Computed values

wurtzite AlN, titanium-hydrogen pair (Ti_Al–Hᵢ), charge +1, spin 1/2, about Cs symmetry, nucleus: Al with 4 N at 1.86 to 1.98 Å and 1 H at 2.08 Å, 3.07 Å from the atom with the most spin / r²SCAN on HSE06 geometries (remark: this charge is never the stable one) / ²⁷Al quadrupolar coupling constant 12.2 MHz / integrated spin magnetization in the atom's Voronoi volume 0.004 electrons